Computed values

[r2SCAN meta-GGA] MoTaTiHf (F-43m, no. 216): mean atomic volume = 17.8 Å3/atom